Relaxed structures from a DFT study of the aqueous cleavage of the Ge-Ge bond of GeH(GeH3)2-GeH3 (a cluster model of germanium) by HF with H3O⁺; 3 further explicit waters, its parts already together

They can include metastable forms and fragments. Learned potentials proposed many of the starting structures.

The reactants' complex (1 F, 4 Ge, 20 H and 4 O atoms, charge +1, singlet), relaxed in B3LYP-D4 in a continuum of water:
29
pbc="F F F"
Ge -2.124 0.695 2.293
Ge -2.137 -1.289 0.874
Ge -1.354 -0.825 -1.389
Ge -0.747 -3.022 1.881
F 2.6 1.02 -2.957
O 1.566 0.323 0.946
O 0.476 2.349 -2.504
O 3.198 -0.307 -1.094
O 0.28 2.474 -0.071
H -2.427 1.971 1.474
H -3.188 0.582 3.407
H -0.747 0.881 2.962
H -3.593 -1.806 0.781
H 0.182 -0.723 -1.431
H -1.939 0.498 -1.932
H -1.782 -1.961 -2.345
H -0.752 -4.316 1.038
H 0.712 -2.523 1.974
H -1.221 -3.371 3.308
H 0.367 2.393 -1.401
H 0.984 -0.424 1.168
H 2.865 0.402 -2.11
H 2.039 0.528 1.769
H 1.308 1.816 -2.717
H -0.283 1.849 -2.856
H 2.599 -0.105 -0.321
H 3.072 -1.25 -1.294
H 0.697 1.673 0.345
H -0.652 2.469 0.205

The products' complex (1 F, 4 Ge, 20 H and 4 O atoms, charge +1, singlet), relaxed in B3LYP-D4 in a continuum of water:
29
pbc="F F F"
Ge 3.157 -1.082 -1.896
Ge 0.861 -0.923 -1.08
Ge -0.954 -0.841 -2.714
Ge 0.147 2.951 -1.249
F 0.58 -2.565 -0.245
O -2.452 -0.296 1.055
O -0.859 1.522 2.384
O -0.972 -2.204 1.821
O 0.408 -0.732 3.358
H 4.11 -1.346 -0.716
H 3.251 -2.233 -2.912
H 3.526 0.246 -2.58
H 0.682 0.014 0.13
H -0.645 0.244 -3.759
H -2.292 -0.523 -2.022
H -1.045 -2.216 -3.401
H 0.624 3.279 0.179
H 1.182 2.033 -1.926
H 0.008 4.254 -2.055
H -0.323 2.105 1.82
H -1.208 2.229 -1.183
H -0.381 -2.451 1.058
H -2.399 -0.169 0.094
H -1.944 0.454 1.451
H -1.306 2.115 3.009
H -1.628 -1.48 1.458
H -0.38 -1.683 2.498
H 0.233 -0.846 4.306
H 0.02 0.145 3.116

An intermediate (1 F, 4 Ge, 20 H and 4 O atoms, charge +1, singlet), relaxed in B3LYP-D4 in a continuum of water:
29
pbc="F F F"
Ge 3.089 1.461 -0.938
Ge 1.289 2.227 0.53
Ge -0.734 3.392 -0.197
Ge 0.186 -0.214 2.199
F -0.267 0.066 -1.885
O -0.431 -3.603 0.344
O -2.864 -2.422 0.046
O -2.402 0.057 -0.788
O 1.336 -1.885 -0.844
H 2.523 1.181 -2.335
H 3.699 0.195 -0.318
H 4.122 2.599 -0.982
H 1.767 2.611 1.944
H -0.52 4.888 0.086
H -0.942 3.142 -1.696
H -1.912 2.845 0.623
H -0.191 0.806 3.269
H -0.972 -0.985 1.582
H 1.477 -0.988 2.444
H -1.178 0.074 -1.398
H 0.237 -3.003 -0.076
H -0.333 -4.452 -0.114
H 0.592 0.696 0.873
H -3.38 -2.926 -0.601
H -1.996 -2.899 0.123
H -2.591 -0.872 -0.457
H -2.384 0.625 0
H 0.809 -1.137 -1.199
H 1.971 -1.478 -0.235
